* an O vacancy near the interface of amorphous La2O3 on amorphous HfO2, 3.5 Å into the amorphous La2O3 from interface 2, at a site bonded to 4 La: HISS (remark: one site in one model; a nearby site is lower; a lower state of another sort isn't counted; not converged with the cell's size; a lower structure may be missing; the same calculation in HSE06 missed its lab check) E(+2/+1) − E_V, with E_V of amorphous La₂O₃ 4.15 eV